{"formula": "Rh(111) (clean surface)", "case": "Cl atom (bonded to Nb, and to Rh of the surface; one of 2 alike) of intact adsorbed NbCl5, adsorbate coverage of 1.01 per nm²", "xc": "r²SCAN ΔSCF on r²SCAN+rVV10 geometries", "remark": "not checked against measurements; at best metastable, as a reacted form is lower", "Cl 2p3/2 binding energy shift relative to Cl bonded to Nb in gas-phase NbCl5 (2.27 Å from its heavy neighbor), with the adsorbate-free surface's work function added [eV]": -2.40, "initial-state part of the Cl 2p3/2 shift (relative to Cl bonded to Nb in gaseous NbCl5, 2.27 Å from its heavy neighbour, after adding the adsorbate-free surface's work function) [eV]": 0.11, "final-state (screening) part of the Cl 2p3/2 shift (relative to Cl bonded to Nb in gaseous NbCl5, 2.27 Å from its heavy neighbour, after adding the adsorbate-free surface's work function) [eV]": -2.51}